| formula | functional | remark | Cahill-Pohl minimum thermal conductivity at 300 K [W/(m K)] | Cahill-Pohl minimum thermal conductivity at high temperature [W/(m K)] | longitudinal speed of sound [km/s] | transverse speed of sound [km/s] |
|---|---|---|---|---|---|---|
| a-Al2O3-Y2O3-La2O3 (31 mol% Y2O3 and 7 mol% La2O3, balance Al2O3) | r2SCAN+rVV10 | a learned potential made the glass | 1.1 | 1.4 | 6.34 | 3.39 |
| a-HfO2-La2O3 (molar ratio 76.5:23.5) | r2SCAN+rVV10 | a learned potential made the glass | 0.79 | 0.85 | 4.42 | 2.26 |
| a-Sb50Te38Ga12 | r2SCAN+rVV10 | a learned potential made the glass; its conductivities tend to be high | 0.28 | 0.28 | 2.48 | 1.38 |
| amorphous Ge23Te44Se33 | r2SCAN+rVV10 | a learned potential made the glass; its conductivities tend to be high | 0.24 | 0.24 | 2.16 | 1.19 |
| a-Hf0.62Si0.38O1.69N0.21 | r2SCAN+rVV10 | a learned potential made the glass | 0.92 | 1.0 | 4.81 | 2.64 |
| a-Te36Sb27Ge22Sn15 | r2SCAN+rVV10 | a learned potential made the glass; its conductivities tend to be high | 0.30 | 0.30 | 2.61 | 1.43 |
| a-SnO2-Ga2O3-Al2O3 (molar ratio 71:18.7:10.3) | r2SCAN+rVV10 | a learned potential made the glass | 1.1 | 1.2 | 5.62 | 2.95 |
| a-TiO2-La2O3-SiO2-HfO2 (molar ratio 49.4:12.4:22.5:15.7) | r2SCAN+rVV10 | a learned potential made the glass | 0.96 | 1.1 | 5.28 | 2.74 |
| a-Ge35As33Se32 | r2SCAN+rVV10 | a learned potential made the glass; its conductivities tend to be high | 0.38 | 0.39 | 2.95 | 1.63 |
| a-S37Se37Sb26 | r2SCAN+rVV10 | a learned potential made the glass; its conductivities tend to be high | 0.28 | 0.29 | 2.34 | 1.26 |
| a-C0.58H0.42 (ρ = 1.526 g/cm³) | r2SCAN+rVV10 | a learned potential made the glass | 1.6 | 2.1 | 7.25 | 3.97 |
| amorphous Ta33Nb30Ti25Ga12 oxide | r2SCAN+rVV10 | a learned potential made the glass | 0.84 | 0.92 | 4.59 | 2.46 |
| amorphous Hf74Sr26 oxide | r2SCAN+rVV10 | a learned potential made the glass | 0.82 | 0.89 | 4.48 | 2.35 |
| a-Si0.56Zr0.24Al0.2O1.63N0.18 | r2SCAN+rVV10 | a learned potential made the glass | 1.1 | 1.3 | 6.25 | 3.46 |
| amorphous Si27Se73 | r2SCAN+rVV10 | a learned potential made the glass; its conductivities tend to be high | 0.23 | 0.23 | 2.03 | 1.09 |
| a-ZnO-In2O3-SiO2-HfO2 (molar ratio 40.2:14.9:29.9:14.9) | r2SCAN+rVV10 | a learned potential made the glass | 0.93 | 1.0 | 4.92 | 2.56 |
| a-Ge32Se28Te28As12 | r2SCAN+rVV10 | a learned potential made the glass; its conductivities tend to be high | 0.27 | 0.28 | 2.33 | 1.27 |
| a-Al2O3-HfO2 (molar ratio 42.9:57.1) | r2SCAN+rVV10 | a learned potential made the glass | 1.1 | 1.4 | 5.95 | 3.15 |
| a-Y2O3-ZrO2-HfO2 (molar ratio 32.5:39.7:27.8) | r2SCAN+rVV10 | a learned potential made the glass | 0.95 | 1.1 | 5.35 | 2.79 |
| amorphous Zn47Sn37Ga16 oxide | r2SCAN+rVV10 | a learned potential made the glass | 0.98 | 1.1 | 5.28 | 2.65 |
| a-Hf₀.₉₅Al₀.₀₅OxNy (N/(N+O) = 0.14) | r2SCAN+rVV10 | a learned potential made the glass | 0.94 | 1.0 | 4.92 | 2.54 |
| amorphous Ge49Sb15S36 | r2SCAN+rVV10 | a learned potential made the glass; its conductivities tend to be high | 0.47 | 0.48 | 3.44 | 1.97 |
| amorphous Hf64Al36 oxynitride with 47% N | r2SCAN+rVV10 | a learned potential made the glass | 0.99 | 1.1 | 5.19 | 2.73 |
| a-Se50Si20S16Ge14 | r2SCAN+rVV10 | a learned potential made the glass; its conductivities tend to be high | 0.28 | 0.29 | 2.40 | 1.32 |